First-principles data

Ge3N4 (I-43d), Bi substituting for Ge, 1 in 12 / r2SCAN meta-GGA / theoretical E_gap (HOMO-LUMO): 0.000 eV
In2GaAs3(100) surface (I-4m2, No. 119), 8.4 Å film / HSE06 hybrid DFT / CBM depth below vacuum: 3.69 eV